hybrid DFT (HSE06) run on wurtzite AlN with Ca on 8.33% of the cation sites and Ti on 8.33% of the cation sites, stress-free, one quasi-random Al40Ca4Ti4N48 cell (remark: the same calculation in r2SCAN+rVV10 missed its lab check) finished: ε_∞,⊥ = 4.53, electronic contribution-only relative permittivity ε_∞,33, 3 ∥ c = 4.78
hybrid DFT (HSE06) run on wurtzite Al₀.₆₇Sc₀.₃₃N doped with Ca on 12.5% of cation sites and charge-compensated by vacancies on 4.17% of the N sites, fully relaxed, single Al₂₆Sc₁₆Ca₆N₄₆ SQS (remark: the same calculation in r2SCAN+rVV10 missed its lab check) finished: ε_∞,⊥ = 4.88, electronic contribution-only relative permittivity ε_∞,33, 3 ∥ c = 5.14
r²SCAN+rVV10 run on wurtzite GaN with Ca on 25% of the cation sites and Hf on 25% of the cation sites, stress-free, one quasi-random Ga24Ca12Hf12N48 cell (remark: this method missed its lab check) finished: ε_∞,⊥ = 5.76, electronic contribution-only relative permittivity ε_∞,33, 3 ∥ c = 5.91
DFT (PBEsol) run on wurtzite-structure AlN containing 8.33 at.% zinc and 8.33 at.% zirconium relative to total cations, film orientation (0001), 0% biaxial strain, Al₄₀Zn₄Zr₄N₄₈ simulation cell, one quasi-random structure (remark: the same calculation in r2SCAN+rVV10 missed its lab check) finished: ε_∞,⊥ = 5.12, electronic contribution-only relative permittivity ε_∞,33, 3 ∥ c = 5.46